## HfTiAu (P4/nmm, no. 129)
r²SCAN results
density of electronic states at εF: 0.53 per eV per atom